Simulation summary

Ca₃Ir₂Zn₉ in Immm, No. 71 by DFT-r2SCAN => CIE L* 83, CIE 1976 a* coordinate -1, color parameter b* 6, CIE 1976 a,b chroma 6
VRuSi in Ima2, No. 46, 99Ru nuclear gamma resonance (NGR) spectrum by DFT-r2SCAN => ⟨δ⟩ relative to Ru metal -0.18 mm/s
Tl₂PaBr₄Cl₂ in C2/m, No. 12 by r2SCAN+rVV10 shifted to the HSE06 gap => refractive index at 589 nm for light polarized at 49° to a 1.97, b-axis refractive index at 589 nm 1.98, refractive index at 589 nm at 11° to the c axis 2.01
TiSb(PO₄)₃ in R3c, No. 161 by DFT-r2SCAN => ρ 3.27 g/cc
EuAgMo₂O₈ in I-4, No. 82 by DFT-r2SCAN => opposite-spin valence band edge below the VBM 0.06 eV, spin splitting between the conduction band edges 2.62 eV
Mg5FeRh6 in Immm by DFT-r2SCAN => shear modulus G 71.6 GPa, elastic modulus (E) 183 GPa, ν 0.28, ρ 7.61 g/cc, bulk modulus (K) 138 GPa, universal anisotropy index (5G_V/G_R + K_V/K_R − 6) 0.23
C₁₄H₂₈N₂O₁₂Zn in P-1, No. 2 by r2SCAN+rVV10 => cell volume per atom 8.4 Å3/atom
Nd2ScCrO6 in P21/c by r2SCAN+U (remark: 4f levels left out) => energy above the hull (EAH) 5 meV atom⁻¹, ρ 6.52 g/cc, net magnetic moment excluding 4f moments 0.00 μB per formula unit
NaNpF₆ in Fm-3m, No. 225 by DFT-r2SCAN => formation energy per atom -3.49 eV/atom
K3Tb2BiTe6 in C2/m by r2SCAN+rVV10 => electron effective mass 0.98 m₀
VFe₄Ni₁₅ in P4/mmm, No. 123 by DFT-r2SCAN => electric field gradient V_zz at V 0.61 ×10²¹ V/m², EFG asymmetry (V) 0.00, unsigned quadrupole coupling constant (QCC) of V 0.768 MHz, highest V NQR frequency 0.165 MHz
La₂AgPdO₆ in P-1, No. 2 by DFT-r2SCAN => formation energy per atom -2.08 eV/atom
Ti₆Rh₂Al in C2/m, No. 12 by DFT-r2SCAN => electronic DOS at the Fermi energy 0.96 per eV per atom
CsMnPuF₆ in P312, No. 149 by r2SCAN+U => cell volume per atom 21.9 Å3/atom
TlW(PO₄)₂ in P-1, No. 2 by r2SCAN+U => hole effective density of states (Nv) at room temperature 3.4e+20 per cm³, VB1–VB2 splitting in the spin channel of the VBM 0.93 eV, energy distance to the opposite-spin VBM 0.98 eV
Ba2AuHfTe5 in Cmc21 by r2SCAN+rVV10 => NN Au–Te separation 2.62 Å, NN Hf–Te separation 2.83 Å, NN Ba–Te separation 3.42 Å
YTiNbO6 in P-31c by DFT-r2SCAN => cell volume per atom 12.4 Å3/atom
BaSrPI in R3m by r2SCAN+rVV10 => NN Sr–P separation 3.05 Å, NN Ba–P separation 3.15 Å, NN Sr–I separation 3.52 Å
BaMgPdAu in R3m, No. 160 by DFT-r2SCAN => CIE L* 79, CIE 1976 a* coordinate 0.00, color parameter b* 10, CIE 1976 a,b chroma 10
K₃Li₂Ba₃Al₄O₂(BO₃)₆F in P-62c, No. 190 by DFT-r2SCAN => NN B–O separation 1.34 Å, NN Al–O separation 1.71 Å, NN Li–F separation 1.83 Å, NN K–F separation 2.58 Å, NN Ba–O separation 2.63 Å
LaFe₄Zn₈ in I4/mmm, No. 139 by DFT-r2SCAN => electric field gradient V_zz at La 12.9 ×10²¹ V/m², EFG asymmetry (La) 0.12, unsigned quadrupole coupling constant (QCC) of La 64.1 MHz, highest La NQR frequency 13.7 MHz, electric field gradient V_zz at Fe -8.50 ×10²¹ V/m², EFG asymmetry (Fe) 0.17
CaYMgAl in P4mm, No. 99 by DFT-r2SCAN => imaginary part of the interband dielectric function at 0.5 eV 52, imaginary part of the interband dielectric function at 0.75 eV 38, imaginary part of the interband dielectric function at 1 eV 32, imaginary part of the interband dielectric function at 1.25 eV 30, imaginary part of the interband dielectric function at 1.5 eV 22, imaginary part of the interband dielectric function at 2 eV 16
Y₆CuS₅ in C2/m, No. 12 by DFT-r2SCAN => unscreened plasma energy of the conduction electrons 2.56 eV, lowest of the three principal unscreened plasma energies 2.26 eV, lowest plasmon energy 17.28 eV, plasmonic figure of merit −ε′/ε″ at 633 nm 0.61, opaque-surface solar absorptance α_sol 46 %, visible light transmission (VLT) through a 10 nm film 52 %
K₃Pu₂ZrS₆ in C2/m, No. 12 by r2SCAN+rVV10 => calculated band gap 0.00 eV